Simulation summary

TlCu3Se2 [C2/m, #12]; HISS; volume: 20.2 Å³/atom
Ti3Nb3Al2C4 [P3m1, #156]; GAM; energy of formation: -0.33 eV/atom